Calculated properties

With HSE06 on r2SCAN geometries, we obtain for an O atom (bonded to 3 In and 1 Ga; 2.34 Å from the defect) at an O vacancy (charge 0; the missing O was bonded to 2 In and 2 Ga; nearest metals In at 1.8 Å, Ga at 1.8 Å, In at 2.1 Å, Ga at 2.3 Å and Ga at 3.7 Å) in non-crystalline In-Ga oxide of metal composition In:Ga = 2:1 (remark: such values missed their lab check; a learned potential made the glass) an oxygen-17 quadrupolar coupling C_Q of 3.85 MHz.